First-principles data

We ran MACE-MPA-0 (machine-learned potential) on CdH₂Li (P4/mmm) and found that its K_0 is 35 GPa.

We ran PET-OMat-S (machine-learned potential) on Co₃Ge₂ (P-6m2) and found that its K_0 is 158 GPa.

We ran rev-vdW-DF2 on HfSSe (P3m1) and found that its K_0 is 39 GPa.

We ran PBE on As₂In₃P (I-4m2) and found that its K_0 is 52 GPa.

When ZnSnAs₂ (zinc tin arsenide) (I-42d) (in the unit cell of ZnGeAs₂) is calculated with PBEsol, the K_0 is 100 GPa.

We ran PBEsol on AgCd (Pm-3m) and found that its K_0 is 98 GPa.

When N₄SiZr₂ (Imma) is calculated with PET-OMat-S (machine-learned potential), the K_0 is 188 GPa.

We ran RPBE on CdPb₂Se₃ (P-3m1) and found that its K_0 is 44 GPa.

We ran PET-OMAD-S (machine-learned potential) on C₂Hf₃N₂V (R3m) and found that its K_0 is 247 GPa.

We ran PET-OMat-S (machine-learned potential) on CSnTeZn (I2₁2₁2₁) and found that its K_0 is 64 GPa.

When LiTaO3 (P4/mbm) is calculated with PET-OMAD-S+D3(BJ) (machine-learned potential), the K_0 is 163 GPa. Experiment gives LiTaO3 (trigonal, R3c) a bulk modulus of 126.36 GPa (298 K, adiabatic, Hill average of single-crystal elastic constants).

We ran SevenNet-0 (machine-learned potential) on TiNbCr2C2 (P4mm) and found that its K_0 is 267 GPa.

When Cd₂LiPd (Fm-3m) (pressure: 5 GPa) is calculated with rev-vdW-DF2, the K_0 is 104 GPa.

When Cs₂PtI₆ (cesium platinum iodide) (Fm-3m) is calculated with MACE-MPA-0 (machine-learned potential), the K_0 is 9 GPa.

When NaLiTa2O6 (R3) is calculated with PBE, the K_0 is 107 GPa.

When GeMoSi (I4mm) is calculated with PET-OMat-S (machine-learned potential), the K_0 is 175 GPa.